Simulation summary

When Hf4NbC4 [I4/m] (-2% biaxial strain in the (001) plane) is calculated with r2SCAN, the density of electronic states g(E) within roughly 0.2 eV on either side of the Fermi level is 0.441 states/eV per atom, the strain energy Es is 15.32 meV atom⁻¹ and the ⟨σ∥⟩ (tension positive) is -9.239 GPa.

When MoHfTi2C4 [#12] (ε_biax = +1.5% in the (001) plane) is calculated with v2-sregTM, the density of electronic states g(E) within roughly 0.2 eV on either side of the Fermi level is 0.336 states/eV per atom.